Calculated properties

[GGA-PBEsol] Cu₅Zn₂Al (space group I4/mmm, #139): mean density of states in a window of roughly ±0.2 eV centred on EF = 0.270 states/eV per atom
[optPBE-vdW] Sr3Au2Ge2 (space group C2/m), (001) surface, 21.7 Å film: mean density of states in a window of roughly ±0.2 eV centred on EF = 0.726 states/eV per atom
[r²SCAN] Co₃NiSiGe(100) surface (space group Pmn2₁, #31), slab thickness = 7.4 Å: mean density of states in a window of roughly ±0.2 eV centred on EF = 0.540 states/eV per atom, DOS spin polarization near EF = -31.79 %, maximum local spin moment = 1.732 μB
[HSEsol] FeCoPt (space group I4mm), (110) surface, 9.5 Å film: mean density of states in a window of roughly ±0.2 eV centred on EF = 0.332 states/eV per atom, DOS spin polarization near EF = -50.74 %, maximum local spin moment = 3.521 μB